At the r²SCAN+rVV10 level, amorphous Si63Zn25Al12 oxide (remark: a learned potential made the glass; this method failed its lab check; its conductivities tend to be low) shows a harmonic (Allen-Feldman) thermal conductivity at 100 K of 0.417 W m⁻¹ K⁻¹, a harmonic (Allen-Feldman) thermal conductivity at 150 K of 0.565 W m⁻¹ K⁻¹, a harmonic (Allen-Feldman) thermal conductivity at 200 K of 0.667 W m⁻¹ K⁻¹, a harmonic (Allen-Feldman) thermal conductivity at 250 K of 0.739 W m⁻¹ K⁻¹, a harmonic (Allen-Feldman) thermal conductivity at 400 K of 0.868 W m⁻¹ K⁻¹ and a harmonic (Allen-Feldman) thermal conductivity at 500 K of 0.914 W m⁻¹ K⁻¹. According to r²SCAN+rVV10, glassy (SiO2)0.639(Y2O3)0.211(Al2O3)0.15 (remark: a learned potential made the glass) has a harmonic heat capacity at 500 K of 0.759 J/g·K and a harmonic heat capacity at 600 K of 0.799 J/g·K.